First-principles data

an isolated Al adatom at the A step of stepped Ti(0001) (square microfacet) was studied in DFT-PBEsol (remark: the same calculation in r2SCAN+rVV10 missed its lab check on barriers), where its terrace hopping barrier, upper terrace equals 0.115 eV, its barrier to adatom hopping along the ascending step edge, on the lower terrace side equals 0.360 eV, its E$_{a}$ for step descent by hopping (initial state at the upper step edge) equals 1.130 eV, its excess energy of the hop-down transition state over the terrace-hop transition state equals 0.965 eV, its step-descent barrier by exchange, from the upper step edge equals 0.252 eV and its ES barrier for descent by exchange, E$_{saddle}$(step) − E$_{saddle}$(terrace) equals 0.087 eV.
an adsorbed Nb monomer at a type-B step (triangular microfacet) on Zn(0001) was studied in DFT-PBEsol (remark: the same calculation in r2SCAN+rVV10 missed its lab check on barriers), where its terrace hopping barrier, upper terrace equals 0.958 eV.
Within DFT-PBEsol, one adsorbed Os atom at a B-type step (triangular, {111}-like step face) on Os(0001) (remark: the same calculation in r2SCAN+rVV10 missed its lab check on barriers) is found to have a terrace hopping barrier, upper terrace of 0.860 eV, a barrier to adatom hopping along the ascending step edge, on the lower terrace side of 1.049 eV, an E$_{a}$ for step descent by hopping (initial state at the upper step edge) of 0.635 eV, an excess energy of the hop-down transition state over the terrace-hop transition state of -0.094 eV, a step-descent barrier by exchange, from the upper step edge of 1.000 eV and an ES barrier for descent by exchange, E$_{saddle}$(step) − E$_{saddle}$(terrace) of 0.271 eV.
an isolated Pt adatom at the A step of stepped Rh(111) (square microfacet) was studied in DFT-PBEsol (remark: the same calculation in r2SCAN+rVV10 missed its lab check on barriers), where its terrace hopping barrier, upper terrace equals 0.185 eV, its barrier to adatom hopping along the ascending step edge, on the lower terrace side equals 0.710 eV, its E$_{a}$ for step descent by hopping (initial state at the upper step edge) equals 0.587 eV, its excess energy of the hop-down transition state over the terrace-hop transition state equals 0.337 eV, its step-descent barrier by exchange, from the upper step edge equals 0.488 eV and its ES barrier for descent by exchange, E$_{saddle}$(step) − E$_{saddle}$(terrace) equals 0.238 eV.